Ba₂GeSe₄ [#40] by optB88-vdW => hole effective mass m_h* harmonically averaged over directions 0.584 m0
KNa₂Sb [#160] by OFR2 (remark: doubtful) => hole effective mass m_h* harmonically averaged over directions 0.536 m0